DFT results

Task: estimate the r2SCAN meta-GGA result for an H atom in an interstitial position near the boundary between orthorhombic Hf0.5Zr0.5O2(100) and amorphous SiO2 (0.9 Å into the amorphous SiO2 from interface 1, bonded to 1 O at charge +1, bonded to 1 Si at charge -1) (remark: one site in one model; a metastable level in HSE06; the H stays a proton, with its electrons on the stack's own atoms; the same calculation in HSE06 missed its lab check).
Answer: thermodynamic transition level (0/-1) with respect to the valence band maximum of orthorhombic Hf0.5Zr0.5O2 1.66 eV